At the hybrid DFT (HSE06) level, H interstitial near the Si(110) interface with SiO2 (depth of 3.0 Å in amorphous SiO2 from interface 2, 1 O neighbor(s) in charge state +1, 1 Si neighbor(s) in charge state -1) (remark: one site in one model; one charge is only metastable; its depth differs with its charge; this method missed its lab check) shows a +1/-1 trap level above the silicon valence band edge of 1.30 eV, a trap level depth Ec − Et for the +1/-1 transition, relative to Ec of silicon of -0.17 eV, an Et − Ev (+1/-1), a-SiO2 of 4.89 eV and a (+1/-1) charge transition level below the CBM of amorphous SiO2 of 2.58 eV.

At the TASK level, N_Si + H near the Si4O5N2/Si(001) interface (7.3 Å on the silicon side of interface no. 1) (remark: one site in one model; one charge is only metastable; the passivant doesn't stay bonded at the defect; the same calculation in HSE06 missed its lab check) shows a +1/0 trap level above the silicon valence band edge of -0.69 eV.

At the TASK level, V_O+H near the interface of the Al-doped HfO2/SiO2 stack on Si(001) (0.5 Å into the amorphous SiO2 from interface 2, the first interface of SiO2 with HfO2) (remark: one site in one model; one charge is only metastable; the passivant doesn't stay bonded at the defect; the same calculation in HSE06 missed its lab check) shows a 0/-1 trap level above the silicon valence band edge of -0.92 eV.

At the TASK level, H interstitial near the Si(001) interface with Si2N2O (depth 0.5 Å in Si (interface 1), bonded to 1 Si in charge state +1 and to 1 Si in charge state -1) (remark: one site in one model; a metastable level in HSE06; includes a wider rearrangement of the stack; the same calculation in HSE06 missed its lab check) shows a +1/0 trap level above the silicon valence band edge of 0.71 eV.

According to hybrid DFT (HSE06), a silicon vacancy close to the Si(001)/HfO2 interface (4.6 Å into the Si from interface 2, the lower (001) face of Si against HfO2, at a site bonded to 4 Si) (remark: one site in one model; one charge is only metastable; this method missed its lab check) has a +2/+1 trap level above the silicon valence band edge of -0.14 eV, a trap level depth Ec − Et for the +2/+1 transition, relative to Ec of silicon of 1.26 eV, an Et − Ev (+2/+1), a-HfO2 of 2.68 eV, a (+2/+1) charge transition level below the CBM of amorphous HfO2 of 2.88 eV, a +2/0 trap level above the silicon valence band edge of -0.14 eV and a trap level depth Ec − Et for the +2/0 transition, relative to Ec of silicon of 1.26 eV.

According to hybrid DFT (HSE06), near-interface N vacancy in Si3N4/Si(001) (at a depth of 2.3 Å in amorphous Si3N4 from interface 2, 3-fold coordinated by Si) (remark: one site in one model; includes a wider rearrangement of the stack; the carrier is trapped on other atoms nearby; its rebonding leaves an atom further out short of a bond; this method missed its lab check) has a +1/0 trap level above the silicon valence band edge of 0.74 eV, a trap level depth Ec − Et for the +1/0 transition, relative to Ec of silicon of 0.38 eV, an Et − Ev (+1/0), a-Si3N4 of 2.23 eV, a (+1/0) charge transition level below the CBM of amorphous Si3N4 of 2.21 eV, a 0/-1 trap level above the silicon valence band edge of 0.86 eV and a trap level depth Ec − Et for the 0/-1 transition, relative to Ec of silicon of 0.26 eV.

At the hybrid DFT (HSE06) level, interstitial O near the interface of Hf0.5Zr0.5O2/SiO2 on Si(001) (0.6 Å into the Si from interface 1, the upper (001) face of Si against SiO2, bonded to 2 Si at charge 0, bonded to 2 Si at charge -2) (remark: one site in one model; one charge is only metastable; its rebonding leaves an atom further out short of a bond; the defect moves or rebonds away from this site; not converged with the cell's size; its depth differs with its charge; this method missed its lab check) shows a 0/-1 trap level above the silicon valence band edge of 1.79 eV, a trap level depth Ec − Et for the 0/-1 transition, relative to Ec of silicon of -0.66 eV, an Et − Ev (0/-1), a-SiO2 of 5.64 eV, a (0/-1) charge transition level below the CBM of amorphous SiO2 of 1.83 eV, an Et − Ev (0/-1), a-Hf0.5Zr0.5O2 of 4.89 eV and a (0/-1) charge transition level below the CBM of amorphous Hf0.5Zr0.5O2 of 0.42 eV.